compound	symmetry	system	functional	volume [Å³ per atom]
trigonal Ge₇Sn	P3m1	-	DFT-LDA	24
orthorhombic SnSiO₄	Cmmm	+3% biaxial strain in the (010) plane	rigid-ion Morse (force field)	11